Computed values

PBEsol predicts that rhombohedral Li4SrAs2 [R-3m] (remark: without LO-TO splitting) has a highest zone-center phonon frequency of 427 cm⁻¹. HSE06 predicts that rhombohedral Li3MoSe3F3 [R3] has a volume of 17 Å³ per atom. PBEsol predicts that In6PSb3As2 [C2] has a formation energy of -0.1 eV per atom. r²SCAN gives CaAuZn2Ge [I4mm] (remark: without LO-TO splitting) a highest zone-center phonon frequency of 216 cm⁻¹. HSE06 gives rhombohedral MgPb3SnSe5 [R3m] (lattice parameters set to MgPb3SnS5 values) a density of states within about 0.2 eV of the Fermi level of 0.013 states/eV per atom. LMBJ predicts that trigonal KMgAsCl6 [P312] (remark: doubtful) has a mean electron effective mass of 3.28 electron masses. PBEsol gives ZnInGaTe2S2 [P1] a formation energy of -0.5 eV per atom. TM gives tetragonal Mg2RhAu4 [I4/mmm] a volume of 18 Å³ per atom. r²SCAN predicts that VNb2Rh3 [P4/mmm] (on the lattice of TaNb2Rh3) has a mean distance to the nearest neighbour of 2.727 Å and a mean distance from the V site to its 12 nearest neighbours of 2.701 Å. OFR2 predicts that MgV2Rh3 [P4/mmm] has a net magnetic moment of 0.3 μB per atom. AM05 gives monoclinic KSeAsS [Cc] a volume of 33 Å³ per atom. PET-OMat-S (machine-learned potential) gives rhombohedral Al5N2P3 [R3m] a formation energy of -0.6 eV per atom. SCAN gives cubic TiCu2Al [Fm-3m] (-1.5% [110] uniaxial strain) a density of states within about 0.2 eV of the Fermi level of 0.395 states/eV per atom and a mean Fermi velocity of 5.347 10⁵ m/s. MACE-MPA-0 (machine-learned potential) gives Pb6CdSe7 [I4/mmm] (-1% biaxial strain in the (110) plane) an energy relative to the unstrained cell of 2.023 meV/atom and a mean in-plane stress, positive in tension of -1.136 GPa. vdW-DF2 predicts that tetragonal Ag2Pt5 [I4/mmm] (remark: doubtful: it includes the strain energy of another functional's geometry) has a formation energy of 0.2 eV per atom. MACE-MPA-0 (machine-learned potential) gives monoclinic Cu2SiS3 [Cc] ([010], [100] shear strain component = +1.8%) an energy relative to the unstrained cell of 0.667 meV/atom and a shear stress of 0.667 GPa. vdW-DF2 gives hexagonal CaPtAs [P-6m2] a formation energy of -1.0 eV per atom. PBEsol predicts that tetragonal BeNaAgSiSe4 [I-4] (-1.6% [110] uniaxial strain) has a static dielectric constant of 10. r²SCAN gives orthorhombic TaWV2P4 [Fmm2] a density of 8.630 g/cm³, a mean distance to the nearest neighbour of 2.415 Å, a lattice constant a of 6.376 Å, a lattice constant b of 6.420 Å, a lattice constant c of 11.10 Å and a mean distance from the V site to its 6 nearest neighbours of 2.411 Å. LDA predicts that TaMo2 [Cmcm] has a calculated band gap of 0.0 eV. LDA predicts that tetragonal Cs4Ca4SbPAs2 [I4mm] has a mean electron effective mass of 0.30 electron masses. r2SCAN+D4 predicts that monoclinic Ga3Al2Bi5 [C2] has a volume of 32 Å³ per atom. PBEsol predicts that rhombohedral LuGaAl2Se6 [R3m] has an elastic constant C13 of 10.51 GPa, an elastic constant C33 of 33.38 GPa, an elastic constant C44 of 8.01 GPa, a Poisson's ratio (Hill average) of 0.266, a longitudinal speed of sound in a polycrystal of 3.199 km/s and a transverse speed of sound in a polycrystal of 1.807 km/s. r²SCAN predicts that hexagonal HfZrPtN [P-6m2] has a volume of 16 Å³ per atom. PBEsol predicts that tetragonal Li2ZnSnS4 [I-42m] has a shear modulus (Hill average) of 18.61 GPa, a Young's modulus (Hill average) of 49.09 GPa, an elastic constant C11 of 63.50 GPa, an elastic constant C12 of 46.54 GPa and an elastic constant C13 of 33.35 GPa. PBEsol predicts that Cu2AgZn [Pm] has a bulk modulus of 138 GPa. HSE06 predicts that monoclinic Ba2YAg5S6 [C2/m] (-0.5% equibiaxial strain in (010)) has a calculated smallest direct gap of 2.291 eV. r²SCAN predicts that hexagonal BaAg2 [P6/mmm] (remark: without LO-TO splitting) has a highest zone-center phonon frequency of 128 cm⁻¹. PBEsol gives hexagonal Sc3O [P6_322] a lowest optical phonon at the zone centre (negative if imaginary) of 149.1 cm⁻¹, a resistivity from phonons at 300 K (in the basal plane) of 162.7 μΩ cm, a resistivity from phonons at 300 K (along c) of 41.57 μΩ cm, an electron-phonon coupling constant λ of 0.527 and an electrons' mean free path at 300 K of 1.672 nm. PBEsol+SOC predicts that ScIrRh6 [Fm-3m] has a density of states within about 0.2 eV of the Fermi level of 0.908 states/eV per atom. HISS+SOC gives orthorhombic In3AlAs2P2 [Cmm2] a volume of 25 Å³ per atom. HISS gives orthorhombic Ga2Al2As3Sb [Cmm2] a calculated band gap of 1.5 eV.